Calculated properties

formula; symmetry; case; functional; remark; result
a-HfO2 on monolayer WSe2; -; "Hf atom (bonded to 1 H at 1.89 Å and 5 O at 2.04 to 2.12 Å; bonded to the added H; 5.4 Å into the amorphous HfO2 from the interface) at interstitial H (charge -1; 6.6 Å into the amorphous HfO2 from the interface) in a stack"; HSE06 ΔSCF on HSE06+D3(BJ) geometries; "atoms' shifts narrowly missed their lab check; one small model of the interface; includes a wider rearrangement of the stack; the frozen core made Hf's shifts 21% too large in test molecules"; core-level Hf 4f binding-energy shift (relative to the same atom without the defect) -0.80 eV
monoclinic hafnium(IV) oxide; -; La_{Hf}–C_{O} center, charge +3, on the O site with 3 Hf at 2.04 to 2.14 Å, atom: Hf with 6 O at 2.07 to 2.22 Å and 1 C at 2.38 Å, 2.2 Å from the defect; r²SCAN ΔSCF; "such values missed their lab check, which had only other elements; the frozen core may make Hf's shifts 10 to 20% too large"; "core-level Hf 4f binding-energy shift (relative to the perfect crystal) 0.53 eV; initial-state part of the Hf 4f shift (relative to the perfect crystal) 0.58 eV; final-state (screening) part of the Hf 4f shift (relative to the perfect crystal) -0.05 eV"
hexagonal La2O3; P-3m1; Ge on La's site next to Hf on La's site, charge +2, atom: Hf with 6 O at 2.09 to 2.17 Å, part of the defect; HSE06 ΔSCF on r²SCAN geometries; "such values missed their lab check, which had only other elements; the frozen core may make Hf's shifts 10 to 20% too large"; core-level Hf 4f binding-energy shift (relative to Hf on La's site at charge +1) 0.15 eV
amorphous HfO2 on amorphous SiO2; -; "Hf atom (bonded to 5 O at 1.99 to 2.15 Å; 4.9 Å from the defect's centre; 0.8 Å into the amorphous HfO2 from the interface) at interstitial O (charge 0; 0.3 Å into the amorphous HfO2 from the interface) in a stack"; r²SCAN ΔSCF on HSE06 geometries; "atoms' shifts narrowly missed their lab check; one small model of the interface; a lower structure may be missing; the frozen core made Hf's shifts 21% too large in test molecules"; core-level Hf 4f binding-energy shift (relative to the mean line inside the amorphous HfO2 without the defect) 0.20 eV